We ran MS1 on TiSiO₄ [I4₁/a, No. 88] and found that its volume per atom is 8.9 Å^3/atom.
When Sc₃SeS [P2/m, No. 10] is calculated with SevenNet-0 (machine-learned potential), the heat of formation is -1.34 eV/atom.
We ran TASK on ordered Cd₀.₈Zn₀.₂S [I-4m2, No. 119] and found that its me* is 0.22 m₀.
We ran WC on Mg₂CaSb₂ [P-3m1, No. 164] and found that its theoretical direct band gap is 1.474 eV.
We ran r2SCAN on LaWN3 [Pmc21] and found that its heat of formation is -1.21 eV/atom.
When ZrHfO [P3m1, No. 156] (+1.2% shear strain between [0001] and [1-100]) is calculated with r2SCAN, the DOS near EF (about ±0.2 eV) is 0.247 states/eV per atom, the average Fermi velocity is 6.195 10⁵ m/s, the directionally averaged bare plasma frequency is 4.218 eV, the direction-averaged ρλ is 18.82 10⁻¹⁶ Ω m², the strain-induced change in total energy is 0.793 meV per atom and the shear stress σs is 1.343 GPa.
When Ag₂HgSiS₄ [I-42m, No. 121] is calculated with PBEsol (remark: doubtful), the average high-frequency dielectric constant is 8.450 and the direction-averaged n(0) is 2.907.
We ran PET-OMat-S+D3(BJ) (machine-learned potential) on BiAsSe₃ [R3m, No. 160] (at 3 GPa) and found that its lowest zone-center optical phonon frequency (negative if imaginary) is 56.98 cm⁻¹.
When Ag₄RuTi₃ [P4/mmm, No. 123] is calculated with PBEsol, the elastic stiffness constant C44 is 55.25 GPa and the highest spin magnetic moment among all atomic sites is 0.496 μB.
When GaSr₂BaO [P4/mmm, No. 123] is calculated with SOGGA, the elastic stiffness constant C33 is 79.08 GPa, the elastic stiffness constant C44 is 26.58 GPa, the νH is 0.245, the polycrystalline longitudinal sound velocity is 3.929 km s⁻¹, the transverse elastic wave velocity in the polycrystal is 2.284 km s⁻¹ and the Debye temperature (elastic) is 250.3 K.
We ran r2SCAN on BiTlNa₂I₄Br₂ [P1, No. 1] (remark: without LO-TO splitting) and found that its highest optical phonon frequency at Γ is 153 cm⁻¹.
When ordered Mg₀.₇₅Cd₀.₂₅ [Pm-3m, No. 221] is calculated with PBEsol, the heat of formation is -0.07 eV/atom. In the lab, CdMg3 (P63/mmc) shows a formation enthalpy of -22.6 kJ/mol (298 K).